DFT (PBEsol) gives Cr2MnAs3 (space group P-3m1) (remark: doubtful: the run may have ended in a false, metastable or unconverged electronic or spin state) an E_f of -0.07 eV atom⁻¹.

MACE-MPA-0 (machine-learned potential) gives NbMo2ReS8 (space group Imm2, No. 44) (remark: doubtful: it includes the strain energy of another functional's geometry) an E_f of -0.78 eV atom⁻¹.

r2SCAN+D3(BJ)-ATM gives TiSi3O8 (space group I-42d, No. 122) (I-4 order) an E_f of -3.04 eV atom⁻¹.

r2SCAN meta-GGA gives In4AlN2Sb3 (space group R3m, No. 160) an E_f of 0.16 eV atom⁻¹.